ωB97X-D3(BJ) gives the vapor-phase ligand metathesis of WH$_2$(O)F$_2$ with SiH$_4$ giving WH$_3$(O)F and SiH$_3$F a W-H bond length in the first product (bond formed by the reaction) of 1.69 Å, a MBO(W–H) for the new bond in the first product of 0.96, a q$_{Hirshfeld}$(W) in product 1 of 0.67 e, a distance between the newly bonded Si and F atoms in the second product of 1.61 Å, a Mayer bond order of the new Si-F bond in the second product of 1.06 and a Hirshfeld partial charge q(Si) in the second product of 0.43 e.